a shorted capacitor of wurtzite AlN (0001) between Rh(111) electrodes, 8 cation planes thick, fcc Rh strained to fit the film, abrupt single-domain model, at the interface that the polarization points toward by r2SCAN+rVV10 (remark: not checked against measurements) -> areal density of contacts from the film's Al to the electrode's Rh 28.0 per nm², shortest length of contacts from the film's Al to the electrode's Rh 2.49 Å, mean length of contacts from the film's Al to the electrode's Rh 2.79 Å